ScNi2 in Fd-3m, cubic; DFT (r2SCAN); average formation energy E_f for a vacancy set: 1.57 eV
Co5Al3 in Cmmm, orthorhombic; DFT (r2SCAN); average formation energy E_f for a vacancy set: 1.39 eV
Ca2MgZn in Cmcm, orthorhombic; DFT (r2SCAN); average formation energy E_f for a vacancy set: 1.00 eV
CaPb3 in Pm-3m; DFT (r2SCAN); average formation energy E_f for a vacancy set: 0.65 eV
ScSn3 in Cmcm; DFT (r2SCAN); average formation energy E_f for a vacancy set: 0.97 eV
SrMg4Sn2 in P42/mnm; DFT (r2SCAN); average formation energy E_f for a vacancy set: 1.13 eV
Fe3Al in R-3m; DFT (r2SCAN); average formation energy E_f for a vacancy set: 1.66 eV
LaFe3Al2 in Cmmm, orthorhombic; DFT (r2SCAN); average formation energy E_f for a vacancy set: 1.79 eV
fluorite-type PtSn2 in Fm-3m, cubic; DFT (r2SCAN); average formation energy E_f for a vacancy set: 0.46 eV
hcp Sc in P63/mmc; DFT (r2SCAN); average formation energy E_f for a vacancy set: 2.24 eV
Mg3CuAu4 in P4/mmm, tetragonal; DFT (r2SCAN); average formation energy E_f for a vacancy set: 0.79 eV
YMn2Ge2 in I4/mmm; DFT (r2SCAN); average formation energy E_f for a vacancy set: 1.27 eV
CaCu4Al6 in P-6m2, hexagonal; DFT (r2SCAN); average formation energy E_f for a vacancy set: 1.12 eV
TaGe in Pnma, orthorhombic; DFT (r2SCAN); average formation energy E_f for a vacancy set: 0.56 eV
PuGe3 in Pm-3m; DFT (r2SCAN); average formation energy E_f for a vacancy set: 0.64 eV
La2Zn5Al in Cmcm; DFT (r2SCAN); average formation energy E_f for a vacancy set: 1.40 eV
Mn10Ge3Si3 in P-62m, hexagonal; DFT (r2SCAN); average formation energy E_f for a vacancy set: 1.34 eV
Fe3Ni4 in I4/mmm; DFT (r2SCAN); average formation energy E_f for a vacancy set: 1.04 eV
Ni3IrSi2 in Pmc21; DFT (r2SCAN); average formation energy E_f for a vacancy set: 1.07 eV
SrPrCu2Ge2 in P-3m1, trigonal; DFT (r2SCAN); average formation energy E_f for a vacancy set: 1.97 eV
Sr2ZnSi in Amm2, orthorhombic; DFT (r2SCAN); average formation energy E_f for a vacancy set: 1.22 eV
Ru5Pt in Cmmm, orthorhombic; DFT (r2SCAN); average formation energy E_f for a vacancy set: 1.85 eV
CrB-type calcium monosilicide; DFT (r2SCAN); average formation energy E_f for a vacancy set: 1.43 eV
Fe8Co2Si in C2/m, monoclinic; DFT (r2SCAN); average formation energy E_f for a vacancy set: 1.61 eV